| compound | symmetry | system | functional | remark | result |
|---|---|---|---|---|---|
| Pt2Al3 | P-3m1 | - | optB88-vdW | - | DOS within ~0.2 eV of E_F 0.177 states/eV per atom |
| Ag3ZnAl6 | P-3m1 | - | HSE | doubtful | DOS within ~0.2 eV of E_F 0.235 states/eV per atom |
| La2NiZn | Amm2 | +3% biaxial strain in the (001) plane, other dimensions held | GGA-PBEsol | - | DOS within ~0.2 eV of E_F 1.041 states/eV per atom; average electron speed at the Fermi level 2.238 10⁵ m/s; strain-induced change in total energy 13.48 meV per atom; half-trace of the in-plane stress tensor (compression negative) 2.906 GPa |
| δ-Sb2Te | - | - | vdW-DF | - | DOS within ~0.2 eV of E_F 0.074 states/eV per atom |
| Al2B | R-3m | - | GGA-PBEsol | - | DOS within ~0.2 eV of E_F 0.270 states/eV per atom; polarization-averaged intraband plasma energy 9.280 eV; ħω_p,ab 9.511 eV; intraband plasma energy for polarisation parallel to the c axis 8.801 eV; direction-averaged ρλ 7.357 10⁻¹⁶ Ω m²; basal-plane resistivity scaling figure of merit (ρ_0λ) 7.088 10⁻¹⁶ Ω m² |
| AuIn2Pd2Sb | R-3m | - | LDA (VWN) | - | DOS within ~0.2 eV of E_F 0.489 states/eV per atom |
| MAX-phase Zr2InN | - | -1.5% biaxial strain in the (0001) plane | r²SCAN | - | DOS within ~0.2 eV of E_F 0.384 states/eV per atom; strain-induced change in total energy 6.453 meV per atom; half-trace of the in-plane stress tensor (compression negative) -4.092 GPa |
| Ta2W | I4/mmm | - | r²SCAN | - | DOS within ~0.2 eV of E_F 0.890 states/eV per atom; average electron speed at the Fermi level 5.463 10⁵ m/s; arithmetic mean of the Voigt and Reuss shear moduli 60.27 GPa; E_Hill 166.5 GPa; C11 345.1 GPa; C12 168.1 GPa |